Relaxed structures from a DFT study of the reaction HCOOH* → COOH* + H* on Mo(321) precovered with 3.0 (CH3)3CN per nm²

They can include metastable forms and reference structures, such as a clean host or a free molecule. Learned potentials proposed many of the starting structures, and made any amorphous part.

A slab (C20H45Mo99N5), relaxed in rev-vdW-DF2 with the first 45 atoms held:
169
Lattice="13.6343 0 0 -5.9991 12.2436 0 0 0 27.5" pbc="T T F"
Mo 0 0 6
Mo 2.363 1.36 6
Mo 4.727 2.721 6
Mo 7.09 4.081 6
Mo 9.453 5.442 6
Mo -1.818 6.802 6
Mo 0.545 8.162 6
Mo 2.909 9.523 6
Mo 5.272 10.883 6
Mo 9.271 0.291 6.841
Mo 11.635 1.652 6.841
Mo 0.364 3.012 6.841
Mo 2.727 4.373 6.841
Mo 5.09 5.733 6.841
Mo 7.453 7.093 6.841
Mo -3.818 8.454 6.841
Mo -1.454 9.814 6.841
Mo 0.909 11.175 6.841
Mo 4.908 0.583 7.683
Mo 7.272 1.943 7.683
Mo 9.635 3.304 7.683
Mo -1.636 4.664 7.683
Mo 0.727 6.025 7.683
Mo 3.09 7.385 7.683
Mo 5.454 8.745 7.683
Mo 7.817 10.106 7.683
Mo -3.454 11.466 7.683
Mo 0.545 0.875 8.525
Mo 2.909 2.235 8.525
Mo 5.272 3.595 8.525
Mo 7.635 4.956 8.525
Mo 9.998 6.316 8.525
Mo -1.272 7.677 8.525
Mo 1.091 9.037 8.525
Mo 3.454 10.397 8.525
Mo 5.817 11.758 8.525
Mo 9.817 1.166 9.366
Mo 12.18 2.526 9.366
Mo 0.909 3.887 9.366
Mo 3.272 5.247 9.366
Mo 5.636 6.608 9.366
Mo 7.999 7.968 9.366
Mo -3.272 9.328 9.366
Mo -0.909 10.689 9.366
Mo 1.454 12.049 9.366
Mo 3.096 0.111 10.222
Mo 5.459 1.474 10.216
Mo 7.833 2.842 10.228
Mo 10.194 4.208 10.224
Mo -1.095 5.551 10.221
Mo 1.283 6.917 10.225
Mo 3.634 8.277 10.216
Mo 6.009 9.639 10.211
Mo -5.269 10.991 10.219
Mo 3.487 3.13 11.038
Mo 4.038 11.291 11.046
Mo 12.376 0.425 11.073
Mo 1.13 1.782 11.063
Mo 5.844 4.483 11.074
Mo 8.225 5.851 11.075
Mo -3.058 7.227 11.069
Mo -0.688 8.582 11.055
Mo 1.659 9.927 11.077
Mo 6.173 7.495 11.845
Mo 8.014 0.675 11.88
Mo 10.367 2.059 11.939
Mo -0.894 3.437 11.907
Mo 1.497 4.773 11.891
Mo 3.837 6.134 11.916
Mo 8.533 8.853 11.92
Mo -2.724 10.205 11.913
Mo -0.369 11.575 11.915
Mo -0.493 6.504 12.718
Mo 3.648 0.992 12.785
Mo 5.994 2.391 12.757
Mo 8.406 3.676 12.789
Mo 1.853 7.795 12.805
Mo 4.242 9.159 12.756
Mo 6.562 10.496 12.767
Mo -4.723 11.876 12.762
Mo 10.745 5.082 12.878
Mo 2.221 10.766 13.44
Mo 12.952 1.271 13.468
Mo 1.665 2.623 13.475
Mo 6.407 5.359 13.454
Mo 8.696 6.716 13.453
Mo -2.545 8.069 13.479
Mo 4.557 12.095 13.538
Mo 3.993 3.98 13.557
Mo -0.19 9.426 13.589
Mo 6.194 0.11 14.219
Mo 8.389 1.451 14.241
Mo -0.347 4.301 14.184
Mo 1.916 5.579 14.272
Mo 4.469 6.915 14.251
Mo -2.329 11.001 14.277
Mo 10.902 2.677 14.378
Mo 6.702 8.306 14.368
Mo -4.581 9.683 14.359
N 11.368 4.588 14.909
N 10.106 1.072 15.333
N 3.683 5.245 15.306
N -0.548 10.736 15.321
H -2.925 7.25 15.632
N 7.854 9.059 15.832
H 8.957 5.585 15.925
H -1.172 6.822 15.858
H 4.216 10.67 16.025
C 11.081 5.188 16.24
C -2.191 6.671 16.248
H 3.79 2.689 16.308
H 5.935 4.029 16.281
H 6.307 12.041 16.293
H 2.645 11.389 16.399
H 9.306 3.937 16.457
H 0.246 8.399 16.522
H 1.594 9.546 16.545
C 9.607 4.988 16.593
C 10.296 0.507 16.695
C 3.951 4.829 16.708
C 3.692 11.343 16.725
H 2.256 3.451 16.797
H 5.932 5.75 16.754
H -2.182 9.243 16.823
C -0.378 10.469 16.775
C 11.789 0.441 17.023
H 12.255 1.437 16.972
C 3.344 3.444 16.978
H -0.588 4.66 17.036
C 5.467 4.769 16.953
C 0.617 9.322 16.995
H 1.016 12.139 17.049
H 5.73 8.151 17.202
H 5.675 9.928 17.209
H 11.805 3.411 17.298
C -1.653 4.495 17.282
H -2.246 7.082 17.268
C 7.682 9.108 17.292
H -2.429 10.958 17.251
H 8.033 11.266 17.289
H 5.312 0.297 17.369
H 8.508 1.527 17.432
H 3.716 6.873 17.445
C -1.745 10.099 17.355
H 2.215 5.911 17.47
C 0.081 11.756 17.479
H 9.406 5.283 17.634
C 3.305 5.869 17.639
H 7.871 6.961 17.573
C 6.188 9.061 17.629
C 9.562 1.384 17.721
H 9.417 7.846 17.663
H 3.728 10.907 17.737
H 10.027 2.374 17.808
H -4.22 10.296 17.834
C 8.352 7.883 17.926
C 8.323 10.38 17.866
H 11.949 0.034 18.034
H 3.526 3.138 18.021
H 5.686 4.483 17.995
H 0.76 9.13 18.071
H -1.84 4.894 18.292
H -1.673 9.853 18.428
H 0.244 11.58 18.555
H 9.585 0.907 18.714
H 3.482 5.616 18.696
H 6.027 9.046 18.72
H 8.023 10.525 18.916
H 8.263 7.929 19.024
